Formula & System & Method & Density of states within about 0.4 eV of the Fermi energy [states/eV per atom] \\
\hline
δ-Ni2Al3 & Mg(Ni), 1 out of 12 & v2-sregTM & 0.268 \\